alpha-Al2O3 in R-3c, La_Al, net spin 1 μB at charge +1 and 0 μB at charge 0 | DD-r²SCAN | transition level above valence band (+1/0): 1.74 eV | transition level below conduction band (+1/0): 8.40 eV
3C-SiC in F-43m, B_C, net spin 1 μB at charge 0 and 0 μB at charge -1 | HSE06 | transition level above valence band (0/-1): 0.67 eV | transition level below conduction band (0/-1): 1.56 eV [expt.: SiC (3C, F-43m): defect level above the valence band 0.3 eV (for B, acceptor, shallow level), defect level above the valence band 0.3 eV (for B, acceptor, shallow boron level)]
tetragonal BaTiO3 in P4mm, Rh_Ba | DD-RSH-CAM (remark: the perfect host is probably unstable at 0 K; less sure for a partly filled d or f shell) | transition level above valence band (+3/+2): 0.77 eV | transition level below conduction band (+3/+2): 3.55 eV | transition level above valence band (+2/+1): 1.12 eV | transition level below conduction band (+2/+1): 3.19 eV | transition level above valence band (+1/0): 2.19 eV | transition level below conduction band (+1/0): 2.13 eV
HfSiO4 in I41/amd, Bi on Si's site | r²SCAN with HSE06 band edges + a polaron self-interaction correction (remark: spin-orbit coupling matters here, and is left out; may be too deep; a charge may not be stable; the host's gap may be too narrow; this method missed its lab check) | transition level above valence band (0/-1): 3.01 eV | transition level below conduction band (0/-1): 4.23 eV